First-principles data

[r2SCAN+U] MoCrLi2O4 (Imma, no. 74): net moment = 0.0 μB/atom
[r2SCAN+rVV10] AuLuTe2 (P3m1, no. 156): net moment = 0.0 μB/atom
[r²SCAN] MgP4 (C2/c): net moment = 0.0 μB/atom
[r²SCAN] AlLaSiO5 (P3_1, no. 144): net moment = 0.0 μB/atom
[r2SCAN+rVV10] Pt2PdCl6 (P2_1/c, no. 14): net moment = 0.0 μB/atom
[r²SCAN] Y2RbAsS2 (P-3m1, no. 164): net moment = 0.0 μB/atom
[r2SCAN+U] Pt2PdNiO6 (Immm, no. 71) (remark: the magnetic order is undecided): net moment = 0.1 μB/atom
[r²SCAN] Al5Ir8Mn3 (Pm-3m, no. 221): net moment = 0.0 μB/atom